DFT results

Within HSE06-D3(BJ)//r²SCAN+rVV10, the reaction MoCl5 → MoCl4* + Cl* at a full inhibitor layer of hexanethiol (bound by HexSH + OH* → C6H13S* + H2O; 4.5 per nm²) on amorphous Al2O3 with 7.2 OH per nm² (1.11 nm² cell) (remark: not checked against measurements; a surface atom is drawn up, over an unknown barrier; one patch of a glass that a learned potential made; the slab has a lower form) is found to have a reaction energy from the separated reactants to the adsorbed products of 0.51 eV.
the reaction RuO(tmm)* → Ru(tmm)* + O* on Ru(10-15) (tmm: trimethylenemethane) was studied in RPBE//rev-vdW-DF2 (remark: this method puts whole depositions too far uphill), where its energy of reaction with all species adsorbed separately equals -0.18 eV.
Within HSE06-D3(BJ)//r²SCAN+rVV10, the reaction O-H* + Hf(NMe2)4 → O-Hf(NMe2)3* + HNMe2 (Hf(NMe2)4 = tetrakis(dimethylamido)hafnium) at a full inhibitor layer of butylphosphonic acid (bound by BuPO3H2 + OH* → PC4H10O3* + H2O; 3.3 per nm²), less one molecule per cell, on amorphous HfO₂ with 6.7 OH/nm² (in-plane cell area 1.19 nm²) (remark: not checked against measurements; one patch of a glass that a learned potential made; other bonds change too) is found to have a reaction energy from the separated reactants to the adsorbed products of -2.75 eV and a ΔE_rxn (separated reactants → separated products) of -2.59 eV.
the reaction Mo(Cp)* → Mo(cyclo[CCHCHCHCH])* + H* on Mo(111) was studied in r²SCAN+rVV10//rev-vdW-DF2 (remark: this method puts whole depositions too far uphill), where its energy of reaction with all species adsorbed separately equals 0.19 eV.
Within rev-vdW-DF2//r²SCAN+rVV10, the reaction Ru(tmm)(CO)3 → C7H5O3Ru* + H* (by C-H scission; Ru(tmm)(CO)3 = tricarbonyl(trimethylenemethane)ruthenium) on clean W(110) surface (in-plane cell area 1.13 nm²) (remark: not checked against measurements) is found to have a reaction energy from the separated reactants to the adsorbed products of -5.94 eV.
Within rev-vdW-DF2//r²SCAN+rVV10, the reaction aniline → NHPh* + H* (by N-H scission, opening one of the surface's Si-O bonds) on OCH₃-functionalized α-cristobalite SiO₂(101) (4.9 groups nm⁻²) (in-plane cell area 1.63 nm²) (remark: not checked against measurements) is found to have a reaction energy from the separated reactants to the adsorbed products of 0.96 eV.
Within rev-vdW-DF2//r²SCAN+rVV10, the reaction Cl* + Ge2H6 → H* + GeH2(GeH3)Cl on Cl-covered Si₀.₅Ge₀.₅(100)-(2×1) in which both atoms of every dimer carry one Cl each (in-plane cell area 1.22 nm²) (remark: not checked against measurements; one random arrangement of the alloy) is found to have a reaction energy from the separated reactants to the adsorbed products of 0.07 eV, a ΔE_rxn (separated reactants → separated products) of 0.21 eV and a ΔE_des (gaseous product) of 0.14 eV.
Within RPBE//rev-vdW-DF2, NHNH(ads) → NHN(ads) + H(ads) on the Ir(111) surface (remark: not checked against measurements) is found to have an energy of reaction with all species adsorbed separately of -0.11 eV.
The reaction Si-CH3 + HF → Si-F + CH4 of one molecule with one Si-CH3 bond in methylated silica glass (SiCOH) with three Si atoms for every two methyl groups (simulation cell Si₂₇C₁₈O₄₅H₅₄) (arithmetic mean across 3 typical bonds) was studied in r²SCAN+rVV10 (remark: this method missed its lab check on reaction energies; the glass is a bond-switching model), where its reaction energy E_rxn (w.r.t. the isolated molecule and bare glass, by-product outgassed, negative if downhill) equals -1.55 eV.
The etch step (*Si)SiHF2 → *SiH + SiF2(g) (SiF2 leaving) on Si(111) with a full layer of H, one on each top Si atom (1.15 nm² slab cell) was studied in HSE06-D3(BJ)//r²SCAN+rVV10 (remark: not checked against measurements), where its reaction energy with the products still adsorbed equals 1.53 eV.
Within r²SCAN+rVV10//rev-vdW-DF2, the decomposition SiCl₃I* → SiCl₃* + I* over Si-terminated PtSi(011), indexed with b < a < c (remark: not checked against measurements) is found to have an energy of reaction with all species adsorbed separately of -1.87 eV.
*Ta(CH₃)₂Cl → *Ta(CH₃)₂ + *Cl on Al₃Ta(110) (Al-terminated) was studied in r²SCAN+rVV10//rev-vdW-DF2 (remark: this method puts whole depositions too far uphill), where its energy of reaction with all species adsorbed separately equals 0.37 eV.
Within r²SCAN+rVV10, the reaction CF3C2H4SH → C3H4F3S* + H* (by C-H scission, with the H going to the surface's N) on TiN(100) (clean surface) (in-plane cell area 1.16 nm²) (remark: not checked against measurements) is found to have a reaction energy before product desorption, relative to the separated reactants, with the surface annealed of -0.42 eV.
the reaction Ru(acac)(CO)* → Ru(CO)* + acac* on Ru/Si-terminated CsCl-type RuSi(110) (acac: acetylacetonate) was studied in RPBE//rev-vdW-DF2 (remark: this method puts whole depositions too far uphill), where its energy of reaction with all species adsorbed separately equals 0.79 eV.
Within RPBE//rev-vdW-DF2, the splitting of surface-bound CuH into adsorbed copper and hydrogen atoms on Cu(111) (remark: this method puts whole depositions too far uphill) is found to have an energy of reaction with all species adsorbed separately of -0.27 eV.
Within rev-vdW-DF2, the reaction Cu(P(CH3)3)(acac)* → Cu(acac)* + P(CH3)3* on Al-terminated θ-CuAl2(001) (acac: acetylacetonate) (remark: this method puts whole depositions too far uphill; a bond is so stretched that an adsorbate may be little more than its pieces; the surface itself rearranges) is found to have an energy of reaction with all species adsorbed separately of 0.07 eV.
Within optB88-vdW//rev-vdW-DF2, the elementary step *H₂O → *OH + *H on tetragonal-phase MoSi₂(110) with mixed Mo/Si termination (remark: not checked against measurements) is found to have an energy of reaction with all species adsorbed separately of -0.41 eV.
the surface reaction CHCHCHCC_ads → CHCHCH_ads + C2_ads on CoSi₂(111), Si termination was studied in r²SCAN+rVV10//rev-vdW-DF2 (remark: not checked against measurements), where its energy of reaction with all species adsorbed separately equals 0.48 eV.
Within rev-vdW-DF2, SiH₂(ads) → SiH(ads) + H(ads) on C54-TiSi₂(131) (Si/Ti termination, a < b < c) (remark: not checked against measurements) is found to have an energy of reaction with all species adsorbed separately of 0.02 eV.
cyclo[CH₂CHCHCHCH₂CHCHCH]* + O* → cyclo[CCHCH₂CHCHCHCH₂CH]* + OH* on Rh(111) was studied in rev-vdW-DF2 (remark: not checked against measurements), where its energy of reaction with all species adsorbed separately equals 0.35 eV.